Calculated properties

At the vdW-DF-cx level, a neutral vacancy on the tin sublattice (site 2 of 2) in GeSi3Sn2 [P3m1] (24 atoms per supercell) shows a DOS within ~0.4 eV of EF of 0.276 states/eV per atom.
According to DFT (PBEsol), antimony replacing bismuth in BiPd [P63/mmc] (dopant: Sb, 25%) has a DOS within ~0.4 eV of EF of 0.481 states/eV per atom.
According to optB86b-vdW, gallium replacing germanium (next to 2 Ge and 2 Si) in CGe4Si7 [Cm] (dopant: Ga, 25%) has a DOS within ~0.4 eV of EF of 0.150 states/eV per atom.
According to DFT (PBEsol), AsCeGaNi2 [I4mm] (remark: doubtful: the average over energy may be far from the value at the Fermi level itself, and can even change the other way) has a DOS within ~0.4 eV of EF of 1.804 states/eV per atom.
At the DFT (PBEsol) level, gallium replacing silicon (next to 1 Si) in Ba5Si3 [P4/ncc] (1 of 12 replaced) shows a DOS within ~0.4 eV of EF of 0.689 states/eV per atom.
At the DFT (PBEsol) level, VTaNbC3 [P-1] shows a DOS within ~0.4 eV of EF of 0.423 states/eV per atom.
At the WC level, AlC2Ta2Ti [P3m1] shows a DOS within ~0.4 eV of EF of 0.334 states/eV per atom.
According to revPBE, Ti3AlC2 [P63/mmc] (remark: doubtful: the average over energy may be far from the value at the Fermi level itself, and can even change the other way) has a DOS within ~0.4 eV of EF of 0.318 states/eV per atom.
At the DFT (PBE) level, boron replacing carbon (next to 4 Mo and 2 W) in ordered W0.5Mo0.5C [Pmm2] (dopant: B, 12.5%) shows a DOS within ~0.4 eV of EF of 0.265 states/eV per atom.
At the PBE+SOC level, a tin substitutional in Sb (antimony) [C2/m] (biaxial ε∥ = -1% on (10-10), 12.5% Sn) (remark: doubtful) shows a DOS within ~0.4 eV of EF of 0.356 states/eV per atom.
At the DFT (PBE) level, Ge2Hf3 [P4/mbm] shows a DOS within ~0.4 eV of EF of 0.627 states/eV per atom.
At the revPBE+D3(BJ) level, lithium replacing cadmium in Al5Cd2 [I4/mmm] (1 of 10 replaced) shows a DOS within ~0.4 eV of EF of 0.362 states/eV per atom.
At the r2SCAN+rVV10 level, a neutral vacancy on the tellurium sublattice (next to 3 Ta) in MoTaTe4 [P-6m2] (24 atoms per supercell) (remark: doubtful) shows a DOS within ~0.4 eV of EF of 0.351 states/eV per atom.
According to DFT (PBEsol), Ni3RuSi8 [Pm-3m] has a DOS within ~0.4 eV of EF of 0.246 states/eV per atom.
At the rev-vdW-DF2 level, a neutral tungsten-on-niobium antisite defect in Nb2W3 [I4/mmm] (25 atoms per supercell) shows a DOS within ~0.4 eV of EF of 0.517 states/eV per atom.
At the DFT (PBE) level, Ta2Ag3W3 [R-3m] shows a DOS within ~0.4 eV of EF of 1.019 states/eV per atom.
At the DFT (LDA) level, manganese replacing copper in AlCu [R-3m] (1 of 16 replaced) shows a DOS within ~0.4 eV of EF of 0.359 states/eV per atom, a spin polarization near EF of -6.05 %, a M_tot per cell of 1.913 μ_B and a largest atomic spin magnetic moment of 1.948 μ_B.
According to AM05, a neutral Ag-on-Sr antisite in SrAg2Ge2 [I4/mmm] (25-atom cell) has a DOS within ~0.4 eV of EF of 0.355 states/eV per atom.
According to DFT (PBEsol), WP (tungsten phosphide) [P-6m2] has a DOS within ~0.4 eV of EF of 0.372 states/eV per atom.
At the r2SCAN+D3(BJ) level, a neutral Mo vacancy (site 1 of 2) in MoTe2 [P21/m] (24-atom cell) shows a DOS within ~0.4 eV of EF of 0.402 states/eV per atom.
According to DFT (r2SCAN), Nb2WCN2 [Amm2] has a DOS within ~0.4 eV of EF of 0.147 states/eV per atom.
At the r2SCAN+SOC level, zinc replacing silicon (next to 4 Co) in Co2NiSi6 [P-3m1] (1 of 24 replaced) shows a DOS within ~0.4 eV of EF of 0.273 states/eV per atom.
At the MS2 level, selenium replacing sulfur in CuS2 (copper disulfide) [Pa-3] (1 of 16 replaced) shows a DOS within ~0.4 eV of EF of 0.512 states/eV per atom.
According to r2SCAN+D3(BJ)-ATM, NbMoSe4 [Pmma] (remark: doubtful) has a DOS within ~0.4 eV of EF of 0.464 states/eV per atom.